Calculated properties

| Formula | Symmetry | Case | Functional | Remark | Result |
|---|---|---|---|---|---|
| Sn₂C₃Si₃ | R3m, No. 160 | - | SCAN | - | calculated bandgap energy 0.00 eV |
| TiWSi₄ | Amm2, No. 38 | - | vdW-DF-C09 | - | density of electronic states g(E) within roughly 0.2 eV on either side of the Fermi level 0.532 states/eV per atom |
| Na₂NBr | P6̄m2, No. 187 | - | PET-MAD-S 1.6 (machine-learned potential) | - | C11 16.41 GPa; C12 30.02 GPa; C13 4.75 GPa; C33 47.17 GPa; C44 8.74 GPa |
| HfRuTi₂O₈ | P2, No. 3 | - | GGA-PBE | - | crystal density 5.598 g/cc; mean nearest-neighbour distance 1.964 Å; lattice parameter a 5.504 Å; b 5.516 Å; unit-cell parameter c 5.617 Å; angle β between the conventional lattice vectors a and c 118.9 ° |
| ordered CdS₀.₅Se₀.₅ | P4̄m2, No. 115 | - | HSE06@PBE | - | calculated direct band gap 1.522 eV |
| Mo₂Pd₃ | Cmcm, No. 63 | - | PW91 | doubtful: the average over energy may be far from the value at the Fermi level itself, and can even change the other way | density of electronic states g(E) within roughly 0.4 eV on either side of the Fermi level 0.829 states/eV per atom |
| GaAlO₃ | R3̄, No. 148 | - | SevenNet-0 (machine-learned potential) | - | ΔHf -2.45 eV atom⁻¹ |
| RhCo | Fd3̄m, No. 227 | - | GGA-PBE | - | density of electronic states g(E) within roughly 0.4 eV on either side of the Fermi level 1.314 states/eV per atom; DOS spin polarization near EF -30.05 %; maximum site-projected spin moment 1.860 Bohr magnetons |
| Na3Bi | Fm-3m | at 2 GPa | PET-OMat-S (machine-learned potential) | - | volume 26.2 Å³/atom |
| WMo3N4 | P-3m1 | -1% uniaxial strain along [1-100] | PET-MAD-S 1.6 (machine-learned potential) | - | volume 9.9 Å³/atom |
| MoReS₂Se₂ | P6̄m2, No. 187 | - | rev-vdW-DF2 | - | crystal density 7.476 g/cc; mean nearest-neighbour distance 2.480 Å; lattice parameter a 3.176 Å; unit-cell parameter c 12.82 Å; mean bond length between the Mo site and its 6 nearest neighbours 2.414 Å |
| La₃Fe₂AlO₉ | Cmmm, No. 65 | - | GGA-PBEsol | - | ΔHf -2.79 eV atom⁻¹ |
| Ag₆ZnSn | Pmm2, No. 25 | - | PET-MAD-S 1.6 (machine-learned potential) | - | incompressibility 79 GPa |
| MnFePd₃Ni₃ | P4̄m2, No. 115 | ε_biax = -1% in the (001) plane | GGA-PBEsol | - | strain perpendicular to the (001) plane 1.136 % |
| EuGaAl₃ | I4̄m2, No. 119 | ε_biax = -1% in the (001) plane | GGA-PBEsol | - | calculated bandgap energy 0.00 eV |
| NaInO | F-43m | - | GGA-PBE | - | lowest optical phonon frequency at Γ (imaginary shown as negative) 26.55 cm^-1 |
| ZrSnS₄ | - | atomically thin sheet | DFT-LDA | doubtful: the gap is so narrow that the bands may be crossed or inverted | calculated bandgap energy 0.06 eV |
| YScBN₃ | Imm2, No. 44 | - | GGA-PBEsol | - | average electron effective mass 0.44 m₀ |
| ordered Ga₀.₆In₀.₄P₀.₂As₀.₈ | R3m, No. 160 | - | GGA-PBE | - | volume 25.5 Å³/atom |
| AlB₅As₆ | Amm2, No. 38 | - | PBE+D3(BJ) | - | ΔHf 0.51 eV atom⁻¹ |
| zirconium germanate | Pmn2₁, No. 31 | - | GGA-PBE | - | static dielectric constant 24.1 |
| CuPt-ordered InGaSb2 | R3m | - | RPBE | - | density of states at the Fermi energy 0.007 states/eV per atom |
| ordered Na₀.₅Li₀.₅BaBi | P6̄2m, No. 189 | - | PW91 | - | calculated bandgap energy 0.43 eV |
| CuC₂N₂Te₂ | C2/m, No. 12 | - | PBE+D3(BJ) | - | volume 20.1 Å³/atom |